First-principles data

BaMn2Ge2 [I4/mmm]
functional: r2SCAN
net magnetization: 1.23 μB/atom